When an O atom (of a hydroxyl; neighbours In at 2.15 Å (which has 6 O), Zn at 2.25 Å (5 O), In at 2.31 Å (6 O); H at 0.975 Å; 0.97 Å from the defect) at interstitial H (charge -1; as a hydroxyl; nearest metals Ga at 2.7 Å, In at 2.8 Å, In at 2.8 Å, Zn at 2.9 Å and In at 2.9 Å) in amorphous InGaZnO4 is calculated with LAK ΔSCF on r²SCAN geometries (remark: a learned potential made the glass; it may ionize in a larger cell; metals trap two of the electrons, and in HSE06 such forms are almost never as stable as charge +1; without the cell's charged background, about 0.2 eV higher per unit of positive charge), the O 1s core-level binding energy shift relative to the O average in the defect-free film is 0.87 eV.